1. bixbyite indium(III) oxide, strontium replacing indium, S6-symmetric In site, charge -1: r2SCAN displacement of Sr from the lattice site 0.00 Å